DFT results

We ran r2SCAN on a (100)-oriented MgScY surface (P4/nmm) (5.0 Å film) and found that its E_surf is 1.15 J/m2.
We ran r2SCAN on a (010)-oriented C2Ca2Ni surface (P-3m1) (6.6 Å film) and found that its E_surf is 0.74 J/m2.
We ran r2SCAN on the (11-20) surface of Ag4CuIn3 (P3m1) (6.1 Å film) and found that its E_surf is 0.59 J/m2.
When a (101)-oriented AlMn surface (P4/mmm) (12.8 Å film) is calculated with HSE06 (remark: doubtful: it includes the strain energy of another functional's geometry), the E_surf is 1.22 J/m2.
We ran HISS on a (100)-oriented CaPd2Sb surface (Pnma) (11.3 Å film) (remark: doubtful: it includes the strain energy of another functional's geometry) and found that its E_surf is 1.10 J/m2.
We ran WC on a (11-20)-oriented CNNb2 surface (P3m1) (7.7 Å film) (remark: doubtful: it includes the strain energy of another functional's geometry) and found that its E_surf is 2.98 J/m2.
We ran PBEsol on a (110)-oriented AlMoRh2 surface (P4/mmm) (7.9 Å film) and found that its E_surf is 2.71 J/m2.
We ran r2SCAN+rVV10 on a (10-10)-oriented Ni5Pd surface (P-3m1) (8.8 Å film) and found that its E_surf is 2.39 J/m2.
We ran PBEsol on a (001)-oriented AgSr8 surface (I4/mmm) (8.8 Å film) and found that its E_surf is 0.37 J/m2.
We ran SG4 on the (010) surface of Sc6Cu5Zn (Cmmm) (20.5 Å film) (remark: doubtful: it includes the strain energy of another functional's geometry) and found that its E_surf is 1.46 J/m2.
We ran PBEsol on a (110)-oriented Te surface (Pm-3m) (8.9 Å film) and found that its E_surf is 0.37 J/m2.
We ran r2SCAN on the (001) surface of Au2Cu (Pnma) (8.3 Å film) (remark: doubtful: it includes the strain energy of another functional's geometry) and found that its E_surf is 1.22 J/m2.
We ran r2SCAN on a (010)-oriented BeS2Zn surface (Pmc21) (18.8 Å film) and found that its E_surf is 0.60 J/m2.
When a (10-10)-oriented MgSe2Zr surface (P63/mmc) (9.6 Å film) is calculated with PBEsol, the E_surf is 1.09 J/m2.
When a (110)-oriented AlCu2Ta surface (P4mm) (9.9 Å film) is calculated with LDA (remark: doubtful: it includes the strain energy of another functional's geometry), the E_surf is 2.24 J/m2.
When a (11-20)-oriented AlC2PV4 surface (P-6m2) (4.4 Å film) is calculated with LDA (remark: doubtful: it includes the strain energy of another functional's geometry), the E_surf is 3.07 J/m2.